* orthorhombic Al3Ta5 (#69), neutral vacant aluminum site (9-fold site), periodic cell with 32 atoms: r2SCAN electronic density of states near the Fermi level (within about 0.4 eV) 0.508 states/eV per atom
* trigonal Al6P2As3Sb (#156), neutral phosphorus-on-arsenic antisite defect (site 3 of 3), periodic cell with 48 atoms: r2SCAN calculated largest spacing between adjacent energy levels near the Fermi level 0.788 eV, calculated energy gap between occupied and unoccupied states 0.788 eV
* cubic GaCoTaLi (#216), (110) face, 6.2-Å-thick slab: PBEsol specific surface energy 2.28 J/m²
* tetragonal Hf4SiP (#124), (101) face, 8.1-Å-thick slab: BLYP electronic density of states near the Fermi level (within about 0.2 eV) 0.698 states/eV per atom
* triclinic SnAu2BaSeS3 (#1): mBJ calculated band gap 1.52 eV
* cubic MnCrNb2 (#225), (110) face, 6.5-Å-thick slab: MGGAC E_vac − EF 4.59 eV
* monoclinic Al2InP3 (#9): HSE06 atomic volume 22.0 A^3/atom
* orthorhombic GaAuNi2 (#51), (001) face, 12.3-Å-thick slab: HSE06 calculated band gap 0.00 eV